Calculated properties

crystal; symmetry; case; method; remark; result
C15 ScAl2; -; -; PBEsol; -; near-Fermi-level density of states (DOS, window half-width ≈ 0.2 eV) 0.634 states/eV per atom
TiWRh2; P4/mmm, tetragonal; -; TPSS; -; "near-Fermi-level density of states (DOS, window half-width ≈ 0.2 eV) 0.870 states/eV per atom; mean carrier speed at the Fermi energy 3.940 10⁵ m/s"
VNbO4; P-4m2, tetragonal; -; PBE; -; "near-Fermi-level density of states (DOS, window half-width ≈ 0.2 eV) 0.274 states/eV per atom; spin polarisation of the electronic states near the Fermi level 84.28 %; largest local spin magnetic moment μ_spin 1.397 Bohr magnetons"
W6Mo; Fmmm; -; r2SCAN+rVV10; -; near-Fermi-level density of states (DOS, window half-width ≈ 0.2 eV) 0.412 states/eV per atom
RhCuAl4; P4/mmm, tetragonal; -; PBEsol; -; near-Fermi-level density of states (DOS, window half-width ≈ 0.2 eV) 0.470 states/eV per atom
NiCoO2; R-3m; -; vdW-DF; doubtful; "near-Fermi-level density of states (DOS, window half-width ≈ 0.2 eV) 0.481 states/eV per atom; mean carrier speed at the Fermi energy 2.112 10⁵ m/s"
CoVSi2; Pmmm, orthorhombic; -; PBEsol; -; "near-Fermi-level density of states (DOS, window half-width ≈ 0.2 eV) 0.833 states/eV per atom; mean carrier speed at the Fermi energy 2.097 10⁵ m/s"
nickeline (NiAs); P63/mmc; -; PBEsol; -; "near-Fermi-level density of states (DOS, window half-width ≈ 0.2 eV) 0.554 states/eV per atom; mean carrier speed at the Fermi energy 5.888 10⁵ m/s"
CoPtCuNi; P4mm; on the lattice of CoPtPdNi; PBE; -; "near-Fermi-level density of states (DOS, window half-width ≈ 0.2 eV) 1.103 states/eV per atom; mean carrier speed at the Fermi energy 2.822 10⁵ m/s; spin polarisation of the electronic states near the Fermi level -59.19 %; largest local spin magnetic moment μ_spin 1.844 Bohr magnetons; Drude ħω_p (rms average over x, y and z) 5.451 eV; in-plane Drude plasma frequency 5.728 eV"
Pb3Ge; C2/m; on the lattice of Sn3Ge; PBE; -; near-Fermi-level density of states (DOS, window half-width ≈ 0.2 eV) 0.548 states/eV per atom
ZrW2MoN4; P3m1; +3% uniaxial strain along [11-20]; WC; -; near-Fermi-level density of states (DOS, window half-width ≈ 0.2 eV) 0.394 states/eV per atom
TiSnN2; R-3m, rhombohedral; at 7.5 gigapascals; r²SCAN; -; "near-Fermi-level density of states (DOS, window half-width ≈ 0.2 eV) 0.158 states/eV per atom; mean carrier speed at the Fermi energy 2.892 10⁵ m/s"
CuO; P42/mmc; +2.4% biaxial strain in the (001) plane, other dimensions held; WC; -; "near-Fermi-level density of states (DOS, window half-width ≈ 0.2 eV) 0.535 states/eV per atom; mean carrier speed at the Fermi energy 3.103 10⁵ m/s; ΔE vs. the undeformed cell 10.99 meV per atom; mean in-plane stress (negative in compression) 6.495 GPa"
La2CoZrO6; Fm-3m, cubic; -; PBE; "not the ground state; doubtful: the run may have ended in a false, metastable or unconverged electronic or spin state"; "near-Fermi-level density of states (DOS, window half-width ≈ 0.2 eV) 0.566 states/eV per atom; spin polarisation of the electronic states near the Fermi level -71.07 %; largest local spin magnetic moment μ_spin 2.453 Bohr magnetons"
TiVO4; Cmmm, orthorhombic; under uniaxial strain of +4.5% in the [001] direction; PBE; -; "near-Fermi-level density of states (DOS, window half-width ≈ 0.2 eV) 0.630 states/eV per atom; spin polarisation of the electronic states near the Fermi level 99.97 %; largest local spin magnetic moment μ_spin 0.989 Bohr magnetons; ΔE vs. the undeformed cell 18.61 meV per atom; axial stress under uniaxial loading (tensile positive) 10.28 GPa"
Sr2ZnOsO6; Fm-3m, cubic; -; PBEsol; -; "near-Fermi-level density of states (DOS, window half-width ≈ 0.2 eV) 0.370 states/eV per atom; spin polarisation of the electronic states near the Fermi level 78.98 %; largest local spin magnetic moment μ_spin 1.271 Bohr magnetons"